Bi2Sb2SeTe5, two-dimensional structure, uniaxial Δa/a_0 = +3%, with a the shortest lattice vector by RPBE -> EA 4.53 eV
ordered In0.5Ga0.5Te, two-dimensional structure by PBEsol+D3(BJ) (remark: doubtful) -> EA 3.70 eV
GeTe, sheet by HSEsol -> EA 3.38 eV
ordered In0.5Ga0.5Se, two-dimensional structure, uniaxial ΔL/L_0 = +1.6% along the in-plane direction orthogonal to a shortest lattice vector by DFT (LDA) (remark: doubtful) -> EA 4.90 eV
MgO8Sn6Zn, two-dimensional structure, ε_biax = +1% in plane by DFT (PBEsol) (remark: doubtful) -> EA 2.29 eV
ordered AlSe0.5S0.5, two-dimensional structure by DFT (PBE) (remark: doubtful) -> EA 3.79 eV
AlBSb2, two-dimensional structure by hybrid DFT (HSE06) -> EA 3.82 eV
SSe5Sn2Ti, two-dimensional structure by DFT (r2SCAN) (remark: doubtful) -> EA 5.80 eV
boron arsenide, two-dimensional structure by HSEsol -> EA 4.08 eV
bismuth telluride, two-dimensional structure, ε_biax = +1% in plane by DFT (PBEsol) -> EA 4.59 eV
molybdenum ditelluride, two-dimensional structure, uniaxial ΔL/L_0 = -1.6% along the in-plane direction orthogonal to a shortest lattice vector by DFT (PBEsol) -> EA 3.71 eV
carbon, two-dimensional structure, uniaxial ΔL/L_0 = +1.5% along the in-plane direction orthogonal to a shortest lattice vector by DFT (LDA) -> EA 4.52 eV